DFT results

PET-OMAD-S (machine-learned potential) gives GaAlS3 (R32) a formation energy of -0.83 eV per atom.
DFT-r2SCAN predicts that HfMoSi2C4 (P3m1, No. 156) has a lowest optical phonon at the zone centre (negative if imaginary) of 40.53 cm⁻¹.
DFT-PBEsol gives In2GaAlSe4 (C2, No. 5) (+3% (001) biaxial strain) an energy relative to the unstrained cell of 6.726 meV/atom and a mean in-plane stress, positive in tension of 1.245 GPa.
GW (G0W0@HSE06) gives BaPdO3 (P63mc) (-2.4% uniaxial strain along [11-20]) a calculated band gap of 3.82 eV.